{"compound": "hexagonal CaScB4(11-20) surface", "space_group": "P6/mmm", "system": "7.9 Å thick film", "method": "DFT-PBEsol", "work function φ [eV]": 3.38}